With LAK with a full core hole on r²SCAN geometries, we obtain for an O atom (neighbours Ga at 1.90 Å (which has 4 O), Zn at 2.05 Å (4 O), In at 2.16 Å (5 O), In at 2.30 Å (6 O)) in InGaZnO$_4$ (amorphous) (pristine, quenched model 3, 1 eV broadening, energies calibrated against the measured ZnO peak) (remark: such values missed their lab check; a learned potential made the glass) an onset energy of the oxygen K-edge NEXAFS spectrum at the 0.25 Mb level of 532.14 eV, a centroid energy of the O K-edge absorption spectrum between 528 and 548 eV of 538.47 eV, an energy position of peak 1 of 4 in the O K-edge X-ray absorption near-edge structure of 534.1 eV, an energy of the 2nd of 4 peaks in the O K-edge XANES of 538.0 eV, an energy of the 3rd of 4 peaks in the O K-edge XAS spectrum of 539.8 eV and an E$_{peak}$ (O K-edge XAS, peak 4 of 4) of 545.5 eV. Calculations on the mean spectrum of 8 random O atoms in a-In–Ga–Zn–O with cation ratio In:Ga:Zn = 1:3:6 (pristine, quenched model 2, 1 eV broadening, energies calibrated against the measured ZnO peak) with LAK with a full core hole on r²SCAN geometries (remark: such values missed their lab check; a learned potential made the glass) yield an onset energy of the oxygen K-edge NEXAFS spectrum at the 0.25 Mb level of 532.37 eV, a centroid energy of the O K-edge absorption spectrum between 528 and 548 eV of 538.52 eV and a position of the only O K-edge absorption peak of 534.9 eV. Calculations on an O atom (neighbours Ga at 1.84 Å (which has 4 O), In at 2.10 Å (5 O), In at 2.13 Å (5 O)) in a-In–Ga–Zn–O with cation ratio In:Ga:Zn = 4:2:3 (pristine, quenched model 2, 1 eV broadening, energies calibrated against the measured ZnO peak) with r²SCAN with a full core hole (remark: such values missed their lab check; a learned potential made the glass) yield an onset energy of the oxygen K-edge NEXAFS spectrum at the 0.25 Mb level of 531.44 eV, a centroid energy of the O K-edge absorption spectrum between 528 and 548 eV of 538.64 eV, an energy position of peak 1 of 2 in the O K-edge X-ray absorption near-edge structure of 534.1 eV and an energy of the 2nd of 2 peaks in the O K-edge XANES of 539.9 eV. Calculations on an O atom (neighbours In at 2.05 Å (which has 5 O), In at 2.14 Å (6 O), In at 2.20 Å (6 O)) in amorphous In-Ga-Zn oxide (In:Ga:Zn = 2:1:1) (defect-free, quenched sample 1, 1 eV broadening, energy scale calibrated to ZnO's measured peak) with r²SCAN with a full core hole (remark: such values missed their lab check; a learned potential made the glass) yield an onset energy of the oxygen K-edge NEXAFS spectrum at the 0.25 Mb level of 531.28 eV, a centroid energy of the O K-edge absorption spectrum between 528 and 548 eV of 538.27 eV, an energy position of peak 1 of 3 in the O K-edge X-ray absorption near-edge structure of 533.2 eV, an energy of the 2nd of 3 peaks in the O K-edge XANES of 540.2 eV and an energy of the 3rd of 3 peaks in the O K-edge XAS spectrum of 545.5 eV. With LAK with a full core hole on r²SCAN geometries, we obtain for an O atom (neighbours In at 2.10 Å (which has 5 O), In at 2.11 Å (6 O), In at 2.15 Å (6 O)) in a-In–Ga–Zn–O with cation ratio In:Ga:Zn = 5:1:3 (pristine, quenched model 1, 1 eV broadening, energies calibrated against the measured ZnO peak) (remark: such values missed their lab check; a learned potential made the glass) an onset energy of the oxygen K-edge NEXAFS spectrum at the 0.25 Mb level of 531.20 eV, a centroid energy of the O K-edge absorption spectrum between 528 and 548 eV of 538.19 eV, an energy position of peak 1 of 4 in the O K-edge X-ray absorption near-edge structure of 532.8 eV, an energy of the 2nd of 4 peaks in the O K-edge XANES of 534.4 eV, an energy of the 3rd of 4 peaks in the O K-edge XAS spectrum of 537.4 eV and an E$_{peak}$ (O K-edge XAS, peak 4 of 4) of 544.7 eV. With LAK with a full core hole on r²SCAN geometries, we obtain for an O atom (neighbours Ga at 1.87 Å (which has 4 O), Zn at 1.98 Å (4 O), Zn at 1.99 Å (4 O), In at 2.54 Å (4 O); 3.35 Å from the defect) at an O vacancy (charge 0; the missing O was bonded to 2 In and 1 Ga; nearest metals Ga at 1.5 Å, In at 1.8 Å, In at 2.5 Å, Ga at 3.4 Å and Zn at 3.5 Å) in a-In–Ga–Zn–O with cation ratio In:Ga:Zn = 3:1:2 (1 eV broadening, energies calibrated against the measured ZnO peak) (remark: such values missed their lab check; a learned potential made the glass) an onset energy of the oxygen K-edge NEXAFS spectrum at the 0.25 Mb level of 531.72 eV, a centroid energy of the O K-edge absorption spectrum between 528 and 548 eV of 538.21 eV, an energy position of peak 1 of 3 in the O K-edge X-ray absorption near-edge structure of 534.9 eV, an energy of the 2nd of 3 peaks in the O K-edge XANES of 536.2 eV and an energy of the 3rd of 3 peaks in the O K-edge XAS spectrum of 544.7 eV. Calculations on the mean spectrum of 32 random O atoms in In$_2$O$_3$ (amorphous) (free of defects, 1 eV spectral broadening, measured ZnO peak used as the energy calibration standard) with LAK with a full core hole on r²SCAN geometries (remark: such values missed their lab check; a learned potential made the glass) yield an onset energy of the oxygen K-edge NEXAFS spectrum at the 0.25 Mb level of 531.45 eV, a centroid energy of the O K-edge absorption spectrum between 528 and 548 eV of 538.21 eV, an energy position of peak 1 of 2 in the O K-edge X-ray absorption near-edge structure of 533.4 eV and an energy of the 2nd of 2 peaks in the O K-edge XANES of 537.8 eV. With r²SCAN with half a core hole, we obtain for an O atom (neighbours Zn at 1.97 Å (which has 4 O), Zn at 2.00 Å (4 O), Zn at 2.07 Å (4 O), In at 2.09 Å (5 O)) in a-In–Ga–Zn–O with cation ratio In:Ga:Zn = 1:3:2 (pristine, quenched model 4, 1 eV broadening, energies calibrated against the measured ZnO peak) (remark: such values missed their lab check; a learned potential made the glass) an onset energy of the oxygen K-edge NEXAFS spectrum at the 0.25 Mb level of 531.57 eV, a centroid energy of the O K-edge absorption spectrum between 528 and 548 eV of 538.79 eV, an energy position of peak 1 of 3 in the O K-edge X-ray absorption near-edge structure of 534.7 eV, an energy of the 2nd of 3 peaks in the O K-edge XANES of 538.6 eV and an energy of the 3rd of 3 peaks in the O K-edge XAS spectrum of 545.6 eV. With r²SCAN with a full core hole, we obtain for an O atom (neighbours Ga at 1.83 Å (which has 4 O), Zn at 1.92 Å (4 O), Zn at 1.95 Å (4 O)) in a-In–Ga–Zn–O with cation ratio In:Ga:Zn = 1:1:2 (pristine, quenched model 4, 1 eV broadening, energies calibrated against the measured ZnO peak) (remark: such values missed their lab check; a learned potential made the glass) an onset energy of the oxygen K-edge NEXAFS spectrum at the 0.25 Mb level of 532.09 eV, a centroid energy of the O K-edge absorption spectrum between 528 and 548 eV of 538.42 eV and a position of the only O K-edge absorption peak of 535.1 eV. Calculations on an O atom (neighbours Zn at 1.97 Å (which has 4 O), Zn at 2.06 Å (4 O), In at 2.13 Å (6 O), In at 2.14 Å (6 O)) in a-In–Ga–Zn–O with cation ratio In:Ga:Zn = 4:1:1 (pristine, quenched model 3, 1 eV broadening, energies calibrated against the measured ZnO peak) with LAK with a full core hole on r²SCAN geometries (remark: such values missed their lab check; a learned potential made the glass) yield an onset energy of the oxygen K-edge NEXAFS spectrum at the 0.25 Mb level of 531.80 eV, a centroid energy of the O K-edge absorption spectrum between 528 and 548 eV of 538.57 eV, an energy position of peak 1 of 4 in the O K-edge X-ray absorption near-edge structure of 533.7 eV, an energy of the 2nd of 4 peaks in the O K-edge XANES of 536.9 eV, an energy of the 3rd of 4 peaks in the O K-edge XAS spectrum of 539.2 eV and an E$_{peak}$ (O K-edge XAS, peak 4 of 4) of 546.1 eV. Calculations on an O atom (neighbours Ga at 1.90 Å (which has 4 O), Zn at 1.97 Å (4 O), Zn at 2.00 Å (4 O), Zn at 2.13 Å (5 O)) in a-In–Ga–Zn–O with cation ratio In:Ga:Zn = 2:1:2 (pristine, quenched model 3, 1 eV broadening, energies calibrated against the measured ZnO peak) with r²SCAN with a full core hole (remark: such values missed their lab check; a learned potential made the glass) yield an onset energy of the oxygen K-edge NEXAFS spectrum at the 0.25 Mb level of 532.58 eV, a centroid energy of the O K-edge absorption spectrum between 528 and 548 eV of 538.55 eV, an energy position of peak 1 of 2 in the O K-edge X-ray absorption near-edge structure of 534.8 eV and an energy of the 2nd of 2 peaks in the O K-edge XANES of 537.9 eV. Calculations on an O atom (neighbours Ga at 1.86 Å (which has 4 O), Ga at 1.88 Å (4 O), In at 2.43 Å (6 O)) in amorphous In-Ga oxide (In:Ga = 3:1) (defect-free, quenched sample 2, 1 eV broadening, energy scale calibrated to ZnO's measured peak) with r²SCAN with half a core hole (remark: such values missed their lab check; a learned potential made the glass) yield an onset energy of the oxygen K-edge NEXAFS spectrum at the 0.25 Mb level of 531.89 eV, a centroid energy of the O K-edge absorption spectrum between 528 and 548 eV of 538.57 eV, an energy position of peak 1 of 2 in the O K-edge X-ray absorption near-edge structure of 534.7 eV and an energy of the 2nd of 2 peaks in the O K-edge XANES of 538.8 eV. With r²SCAN with a full core hole, we obtain for an O atom (neighbours Ga at 1.90 Å (which has 5 O), Zn at 2.07 Å (5 O), In at 2.20 Å (6 O), In at 2.27 Å (7 O)) in a-In–Ga–Zn–O with cation ratio In:Ga:Zn = 10:1:1 (pristine, quenched model 3, 1 eV broadening, energies calibrated against the measured ZnO peak) (remark: such values missed their lab check; a learned potential made the glass) an onset energy of the oxygen K-edge NEXAFS spectrum at the 0.25 Mb level of 531.85 eV, a centroid energy of the O K-edge absorption spectrum between 528 and 548 eV of 538.76 eV, an energy position of peak 1 of 3 in the O K-edge X-ray absorption near-edge structure of 533.4 eV, an energy of the 2nd of 3 peaks in the O K-edge XANES of 535.4 eV and an energy of the 3rd of 3 peaks in the O K-edge XAS spectrum of 540.8 eV. With LAK with a full core hole on r²SCAN geometries, we obtain for an O atom (of a hydroxyl; neighbours Ga at 1.94 Å (which has 4 O), Zn at 2.06 Å (4 O); H at 0.972 Å; 0.97 Å from the defect) at interstitial H (charge +1; as a hydroxyl; nearest metals Ga at 2.4 Å, Zn at 2.7 Å, Zn at 2.8 Å, Zn at 2.9 Å and Ga at 3.0 Å) in amorphous In-Ga-Zn oxide (In:Ga:Zn = 3:1:1) (1 eV broadening, energy scale calibrated to ZnO's measured peak) (remark: such values missed their lab check; a learned potential made the glass) an onset energy of the oxygen K-edge NEXAFS spectrum at the 0.25 Mb level of 533.79 eV, a centroid energy of the O K-edge absorption spectrum between 528 and 548 eV of 539.19 eV, an energy position of peak 1 of 3 in the O K-edge X-ray absorption near-edge structure of 535.4 eV, an energy of the 2nd of 3 peaks in the O K-edge XANES of 537.4 eV and an energy of the 3rd of 3 peaks in the O K-edge XAS spectrum of 542.6 eV. Calculations on an O atom (neighbours Ga at 1.83 Å (which has 4 O), Zn at 2.05 Å (4 O), Zn at 2.08 Å (5 O), In at 2.25 Å (6 O)) in a-In–Ga–Zn–O with cation ratio In:Ga:Zn = 5:1:6 (pristine, quenched model 2, 1 eV broadening, energies calibrated against the measured ZnO peak) with r²SCAN with half a core hole (remark: such values missed their lab check; a learned potential made the glass) yield an onset energy of the oxygen K-edge NEXAFS spectrum at the 0.25 Mb level of 532.40 eV, a centroid energy of the O K-edge absorption spectrum between 528 and 548 eV of 538.78 eV, an energy position of peak 1 of 2 in the O K-edge X-ray absorption near-edge structure of 535.2 eV and an energy of the 2nd of 2 peaks in the O K-edge XANES of 537.7 eV. With r²SCAN with a full core hole, we obtain for an O atom (neighbours Zn at 1.95 Å (which has 4 O), Zn at 2.07 Å (4 O), Zn at 2.08 Å (4 O), In at 2.11 Å (5 O); 2.44 Å from the defect) at an O vacancy (charge 0; the missing O was bonded to 3 In and 1 Zn; nearest metals In at 2.0 Å, In at 2.0 Å, In at 2.7 Å, Zn at 2.7 Å and Zn at 2.9 Å) in non-crystalline In-Zn oxide of metal composition In:Zn = 1:3 (1 eV broadening, energies calibrated against the measured ZnO peak) (remark: such values missed their lab check; a learned potential made the glass; it may ionize in a larger cell) an onset energy of the oxygen K-edge NEXAFS spectrum at the 0.25 Mb level of 532.00 eV, a centroid energy of the O K-edge absorption spectrum between 528 and 548 eV of 538.23 eV, an energy position of peak 1 of 2 in the O K-edge X-ray absorption near-edge structure of 534.2 eV and an energy of the 2nd of 2 peaks in the O K-edge XANES of 546.3 eV. Calculations on an O atom (neighbours Ga at 1.92 Å (which has 4 O), Ga at 2.09 Å (5 O), In at 2.25 Å (6 O), In at 2.28 Å (6 O)) in non-crystalline In-Ga oxide of metal composition In:Ga = 1:1 (pristine, quenched model 1, 1 eV broadening, energies calibrated against the measured ZnO peak) with r²SCAN with half a core hole (remark: such values missed their lab check; a learned potential made the glass) yield an onset energy of the oxygen K-edge NEXAFS spectrum at the 0.25 Mb level of 532.40 eV, a centroid energy of the O K-edge absorption spectrum between 528 and 548 eV of 538.54 eV, an energy position of peak 1 of 3 in the O K-edge X-ray absorption near-edge structure of 534.0 eV, an energy of the 2nd of 3 peaks in the O K-edge XANES of 537.2 eV and an energy of the 3rd of 3 peaks in the O K-edge XAS spectrum of 539.0 eV. Calculations on an O atom (neighbours Ga at 1.87 Å (which has 4 O), Ga at 1.89 Å (4 O), Ga at 1.90 Å (5 O); 2.65 Å from the defect) at an O vacancy (charge 0; the missing O was bonded to 3 Ga; nearest metals Ga at 1.5 Å, Ga at 1.6 Å, Ga at 2.5 Å, Ga at 3.3 Å and Ga at 3.3 Å) in amorphous Ga2O3 (1 eV broadening, energy scale calibrated to ZnO's measured peak) with r²SCAN with half a core hole (remark: such values missed their lab check; a learned potential made the glass) yield an onset energy of the oxygen K-edge NEXAFS spectrum at the 0.25 Mb level of 532.93 eV, a centroid energy of the O K-edge absorption spectrum between 528 and 548 eV of 539.20 eV, an energy position of peak 1 of 3 in the O K-edge X-ray absorption near-edge structure of 535.4 eV, an energy of the 2nd of 3 peaks in the O K-edge XANES of 539.3 eV and an energy of the 3rd of 3 peaks in the O K-edge XAS spectrum of 541.7 eV. Calculations on an O atom (of a hydroxyl; neighbours Zn at 1.99 Å (which has 4 O), Zn at 2.04 Å (5 O), Zn at 2.14 Å (5 O); H at 0.984 Å; 0.98 Å from the defect) at interstitial H (charge +1; as a hydroxyl; nearest metals Zn at 2.3 Å, Zn at 2.4 Å, Zn at 2.4 Å, Zn at 2.6 Å and Zn at 2.7 Å) in a-In–Ga–Zn–O with cation ratio In:Ga:Zn = 1:1:4 (1 eV broadening, energies calibrated against the measured ZnO peak) with r²SCAN with half a core hole (remark: such values missed their lab check; a learned potential made the glass; includes a lasting rearrangement of the glass) yield an onset energy of the oxygen K-edge NEXAFS spectrum at the 0.25 Mb level of 534.09 eV, a centroid energy of the O K-edge absorption spectrum between 528 and 548 eV of 540.17 eV, an energy position of peak 1 of 2 in the O K-edge X-ray absorption near-edge structure of 539.6 eV and an energy of the 2nd of 2 peaks in the O K-edge XANES of 545.1 eV.